Calculated properties

An O atom (of a hydroxyl; neighbours In at 2.07 Å (which has 5 O), In at 2.14 Å (6 O); H at 0.976 Å; 0.98 Å from the defect) at interstitial H (charge +1; as a hydroxyl; nearest metals In at 2.6 Å, Ga at 2.6 Å, In at 2.8 Å, In at 3.1 Å and In at 3.1 Å) in amorphous In-Ga-Zn-O (In:Ga:Zn = 3:2:1) (1 eV line broadening, absolute energy scale set by the measured peak of ZnO) was studied in r2SCAN with half a core hole (remark: such values missed their lab check; a learned potential made the glass; includes a lasting rearrangement of the glass), where its oxygen K-edge XAS onset (0.25 Mb cross-section threshold) equals 533.04 eV, its center of mass of the O K-edge XAS spectrum between 528 and 548 eV equals 539.93 eV, its photon energy of the 1st of 2 absorption maxima at the oxygen K edge equals 534.6 eV and its energy of the 2nd of 2 maxima in the oxygen K-edge X-ray absorption spectrum equals 539.2 eV. An O atom (neighbours Ga at 1.84 Å (which has 4 O), Ga at 1.88 Å (4 O), Ga at 1.98 Å (5 O), In at 2.53 Å (6 O); 2.4 Å from the defect) at an O vacancy (charge +2; the missing O was bonded to 1 In, 2 Ga and 1 Zn; nearest metals In at 2.1 Å, Zn at 2.3 Å, Ga at 2.4 Å, Ga at 2.4 Å and In at 2.8 Å) in amorphous In-Ga-Zn-O (In:Ga:Zn = 1:3:2) (1 eV line broadening, absolute energy scale set by the measured peak of ZnO) was studied in r2SCAN with a full core hole (remark: such values missed their lab check; a learned potential made the glass), where its oxygen K-edge XAS onset (0.25 Mb cross-section threshold) equals 533.18 eV, its center of mass of the O K-edge XAS spectrum between 528 and 548 eV equals 539.01 eV, its photon energy of the 1st of 3 absorption maxima at the oxygen K edge equals 535.1 eV, its energy of the 2nd of 3 maxima in the oxygen K-edge X-ray absorption spectrum equals 538.1 eV and its oxygen K-edge NEXAFS peak position (3rd peak out of 3) equals 542.7 eV. An O atom (neighbours Ga at 1.96 Å (which has 4 O), Zn at 2.02 Å (4 O), Ga at 2.07 Å (4 O), Zn at 2.10 Å (4 O); 2.48 Å from the defect) at an O vacancy (charge +2; the missing O was bonded to 1 Ga and 3 Zn; nearest metals Ga at 2.1 Å, Zn at 2.3 Å, Zn at 2.4 Å, Zn at 2.5 Å and Zn at 3.2 Å) in Ga-Zn-O in the amorphous phase (Ga:Zn at. ratio 1:2) (1 eV line broadening, absolute energy scale set by the measured peak of ZnO) was studied in r2SCAN with half a core hole (remark: such values missed their lab check; a learned potential made the glass), where its oxygen K-edge XAS onset (0.25 Mb cross-section threshold) equals 532.27 eV, its center of mass of the O K-edge XAS spectrum between 528 and 548 eV equals 538.62 eV, its photon energy of the 1st of 3 absorption maxima at the oxygen K edge equals 534.5 eV, its energy of the 2nd of 3 maxima in the oxygen K-edge X-ray absorption spectrum equals 536.3 eV and its oxygen K-edge NEXAFS peak position (3rd peak out of 3) equals 543.4 eV. An O atom (of a hydroxyl; neighbours Ga at 1.90 Å (which has 4 O), Ga at 1.93 Å (4 O); H at 1.000 Å; 1.0 Å from the defect) at interstitial H (charge +1; as a hydroxyl; nearest metals Ga at 2.4 Å, Zn at 2.5 Å, Ga at 2.5 Å, Ga at 2.6 Å and Zn at 3.3 Å) in Ga-Zn-O in the amorphous phase (Ga:Zn at. ratio 2:1) (1 eV line broadening, absolute energy scale set by the measured peak of ZnO) was studied in LAK with a full core hole on r2SCAN geometries (remark: such values missed their lab check; a learned potential made the glass), where its oxygen K-edge XAS onset (0.25 Mb cross-section threshold) equals 534.24 eV, its center of mass of the O K-edge XAS spectrum between 528 and 548 eV equals 539.78 eV, its photon energy of the 1st of 2 absorption maxima at the oxygen K edge equals 535.9 eV and its energy of the 2nd of 2 maxima in the oxygen K-edge X-ray absorption spectrum equals 539.0 eV.